Simulation summary

Within HSE06@PBE, a 2D slab of In2GaSe3 in Cm (thickness 1 layer) is found to have a VBM depth below vacuum of 6.3 eV.
A (100) slab of ordered Ga0.8Al0.2Sb in Imm2 (film 8.8 angstroms in thickness) was studied in PBE, where its electron affinity χ equals 4.0 eV.